First-principles data

We ran DD-PBE0 on HSE06 geometries on a Zr–F defect pair (Zr_Hf–F_O) in ferroelectric orthorhombic hafnium dioxide (charge 0, spin 1/2, on the O site with 3 Hf at a mean 2.10 Å, about C1 symmetry, nucleus: Hf with 7 O at 2.04 to 2.26 Å, 3.48 Å from the atom with the most spin) (remark: hardly checked against measurements for such a metal; the electron may be partly the host's own; the isotropic part lacks core polarization) and found that its isotropic component of the ¹⁷⁷Hf hyperfine tensor is 8.11 MHz and its ¹⁷⁷Hf anisotropic hyperfine parameter b (A∥ = a + 2b) is -0.24 MHz.